Simulation summary

Within rev-vdW-DF2, a neutral In vacancy (8-fold site) in Mg2RhIn3 [Pmma] (24-atom cell, from the pure elements) (remark: doubtful: it includes the strain energy of another functional's geometry) is found to have a formation energy of 1.7 eV.

Within WC, a neutral missing yttrium atom (VY) in yttrium aluminum silicide (YAlSi2) [P-3m1] (32-atom supercell, referenced to the pure elements) (remark: doubtful: it includes the strain energy of another functional's geometry) is found to have a formation energy of 3.5 eV.

Within SCAN+rVV10, a neutral Ta-on-Ti antisite in TiTa5Pt2 [P-4m2] (32-atom cell, from the pure elements) (remark: doubtful: it includes the strain energy of another functional's geometry) is found to have a formation energy of 0.6 eV.

A neutral missing barium atom (VBa) (site 3 of 3) in potassium barium niobium oxide (KBa3Nb4O12) [P4/mmm] (40-atom supercell, referenced to the pure elements) was studied in r2SCAN meta-GGA (remark: doubtful), where its formation energy equals 3.6 eV.

A neutral phosphorus-on-gallium antisite (PGa) (4-fold site) in Ga2Al4N3P3 [Cm] (24-atom supercell, referenced to the pure elements) was studied in HSE06 hybrid DFT (remark: doubtful: it includes the strain energy of another functional's geometry), where its formation energy equals 2.3 eV.

Within DFT (PBEsol), a neutral Zr vacancy (17-fold site) in Zr5BSn3 [P63/mcm] (36-atom cell, from the pure elements) is found to have a formation energy of 4.6 eV.

Neutral interstitial selenium (Se_{i}) in mercury zinc selenide (Hg2Zn3Se5) [Cm] (30-atom supercell, referenced to the pure elements) was studied in r2SCAN meta-GGA, where its formation energy equals 1.8 eV.

Within MS0, a neutral missing platinum atom (VPt) in ruthenium platinum palladium silicide (Ru3PtPd2Si3) [Pm] (36-atom supercell, referenced to the pure elements) (remark: doubtful: it includes the strain energy of another functional's geometry) is found to have a formation energy of 2.0 eV.

Within r2SCAN+rVV10, a neutral aluminum-on-chromium antisite (AlCr) (site 1 of 4) in Zr3Cr8Al intermetallic [P3m1] (36-atom supercell, referenced to the pure elements) is found to have a formation energy of -0.9 eV.

A neutral missing titanium atom (VTi) (site 1 of 3) in titanium molybdenum silicide (Ti3MoSi4) [Pm] (32-atom supercell, referenced to the pure elements) was studied in r2SCAN meta-GGA, where its formation energy equals 2.6 eV.

Within PET-OMat-S (machine-learned potential), a neutral Al interstitial in Ga7AlAs7Sb [R3m] (48-atom cell, from the pure elements) is found to have a formation energy of 1.5 eV.

A neutral missing titanium atom (VTi) (site 3 of 3) in zirconium titanium niobium nitride (Zr2Ti3NbN6) [Pm] (24-atom supercell, referenced to the pure elements) was studied in DFT (PBEsol), where its formation energy equals 3.9 eV.

Within DFT (PBEsol), a neutral missing zinc atom (VZn) in silver zinc gallium oxide (AgZn2GaO4) [I-42m] (32-atom supercell, referenced to the pure elements) is found to have a formation energy of 4.4 eV.

A neutral phosphorus-on-aluminum antisite (PAl) in In3AlP3Sb [Cm] (32-atom supercell, referenced to the pure elements) was studied in r2SCAN meta-GGA, where its formation energy equals 2.6 eV.

Neutral interstitial fluorine (F_{i}) in KH3Cu2P2O8F2 [C2/m] (36-atom supercell, referenced to the pure elements) was studied in DFT (PBEsol) (remark: doubtful), where its formation energy equals -0.7 eV.

A neutral Sn vacancy in K2SnSe3 [P-1] (36-atom cell, from the pure elements) was studied in DFT (PBEsol), where its formation energy equals 2.0 eV.

A neutral selenium-on-molybdenum antisite (SeMo) (next to 2 S, 2 Se and 2 Te) in Mo4SSe3Te4 [P1] (24-atom supercell, referenced to the pure elements) was studied in DFT-LDA (remark: doubtful: it includes the strain energy of another functional's geometry), where its formation energy equals 3.9 eV.

Within TM, a neutral Sn-on-Pt antisite in NbSnPt2S8 [C2/m] (24-atom cell, from the pure elements) (remark: doubtful: it includes the strain energy of another functional's geometry) is found to have a formation energy of -0.7 eV.

A neutral zirconium-on-palladium antisite (ZrPd) in zirconium palladium antimonide (ZrPdSb) [Pnma] (24-atom supercell, referenced to the pure elements) was studied in HSE06 hybrid DFT (remark: doubtful: it includes the strain energy of another functional's geometry), where its formation energy equals 1.5 eV.

Within SevenNet-l3i5 (machine-learned potential), a neutral missing lanthanum atom (VLa) (site 2 of 5) in La14YAl intermetallic [P4/mmm] (32-atom supercell, referenced to the pure elements) is found to have a formation energy of 0.5 eV.

A neutral missing yttrium atom (VY) in YSc3Ni4 intermetallic [R-3m] (32-atom supercell, referenced to the pure elements) was studied in SevenNet-l3i5 (machine-learned potential), where its formation energy equals 2.6 eV.

A neutral Fe vacancy (site 3 of 3) in Ti4Fe3Pd [P4/mmm] (32-atom cell, from the pure elements) was studied in MACE-MPA-0 (machine-learned potential), where its formation energy equals 1.5 eV.

Within r2SCAN+rVV10, neutral interstitial hydrogen (H_{i}) in cobalt selenide (CoSe) [P-3m1] (36-atom supercell, Co-rich conditions) is found to have a formation energy of 0.5 eV.

Within r2SCAN meta-GGA, a neutral missing oxygen atom (VO) (site 1 of 4) in NiAsO2 [P1] (32-atom supercell, referenced to the pure elements) (remark: not the ground state) is found to have a formation energy of 3.1 eV.

Within rev-vdW-DF2, a neutral S-on-Te antisite (site 2 of 5) in WMo3S3Te5 [Pm] (24-atom cell, from the pure elements) (remark: doubtful: it includes the strain energy of another functional's geometry) is found to have a formation energy of -1.2 eV.

A neutral H interstitial in Ba2GaTe4 [P21/m] (28-atom cell, from the pure elements) was studied in optB88-vdW (remark: doubtful: it includes the strain energy of another functional's geometry), where its formation energy equals 1.2 eV.

A neutral Al-on-Sb antisite (next to 4 Ga) in Ga4AlSb5 [I-4] (30-atom cell, from the pure elements) was studied in PBEsol+D3(BJ) (remark: doubtful: it includes the strain energy of another functional's geometry), where its formation energy equals 1.7 eV.

Within MACE-MPA-0 (machine-learned potential), a neutral Cu interstitial in Zn2SSe [Pmc21] (32-atom cell, from the pure elements) is found to have a formation energy of 1.4 eV.

A neutral tin-on-sulfur antisite (SnS) (site 1 of 2) in Sn2SSe3 [P3m1] (36-atom supercell, referenced to the pure elements) was studied in PET-OMAD-S+D3(BJ) (machine-learned potential) (remark: doubtful: it relaxed to a cell whose proportions differ from the given one's by over 8%), where its formation energy equals 0.9 eV.

A neutral tin-on-germanium antisite (SnGe) in In2SnGeTe4 [P2/m] (32-atom supercell, referenced to the pure elements) was studied in PET-OMat-S (machine-learned potential), where its formation energy equals -0.4 eV.

A neutral missing iridium atom (VIr) in FeIr4Al3 intermetallic [P4/mmm] (32-atom supercell, referenced to the pure elements) was studied in OFR2 (remark: doubtful: it includes the strain energy of another functional's geometry), where its formation energy equals 1.0 eV.

Within SOGGA11, neutral interstitial oxygen (O_{i}) in Hg5O4Cl2 [Ibam] (44-atom supercell, referenced to the pure elements) (remark: doubtful: it includes the strain energy of another functional's geometry) is found to have a formation energy of 2.1 eV.